DFT results

When the reaction O-H* + MoO2Cl2 → O-MoO2Cl* + HCl at a full inhibitor layer of trimethoxy(propyl)silane (bound by Si(nPr)(OMe)3 + H* → SiC5H13O2* + CH4O; 0.7 per nm²) on methylated amorphous SiO2 (a model of SiOCH), with 2.8 Si-CH3 and 1.4 OH per nm² (1.45 nm² cell, gas at 10 Pa) is calculated with transition-state theory on rev-vdW-DF2//r²SCAN+rVV10 (remark: not checked against measurements; one patch of a glass that a learned potential made; the slab may have a lower form; with estimated vibrations), the activation energy of the reaction from the adsorbed state, from the local Arrhenius slope at 400 °C is 1.13 eV, the base-10 logarithm of the unimolecular rate constant from the adsorbed state in s⁻¹ at 400 °C is 4.8, the lg(k_rev/s⁻¹), T = 400 °C is 8.0 and the log10 of the reactive sticking probability at 400 °C is -10.4.
When the reaction [C2H4S2]H* + HfCl4 → [C2H4S2]HfCl3* + HCl at a full inhibitor layer of 1,2-ethanedithiol (bound by ethanedithiol + NH2* → C2H5S2* + NH3; 3.4 per nm²) on amorphous Si3N4 surface with 4.3 NH2 nm⁻² and 4.3 NH nm⁻² (lateral cell area 1.16 nm², under 10 Pa of gas) is calculated with transition-state theory on ωB97M-V//r²SCAN+rVV10 (remark: not checked against measurements; its edge-sharing tetrahedra may be unusually reactive; one patch of a glass that a learned potential made; the reference layer relaxed to a lower form; the slab has a lower form; with estimated vibrations), the activation energy of the reaction from the adsorbed state, from the local Arrhenius slope at 250 °C is 1.18 eV, the base-10 logarithm of the unimolecular rate constant from the adsorbed state in s⁻¹ at 250 °C is 1.8, the lg(k_rev/s⁻¹), T = 250 °C is 12.5 and the log10 of the reactive sticking probability at 250 °C is -3.8.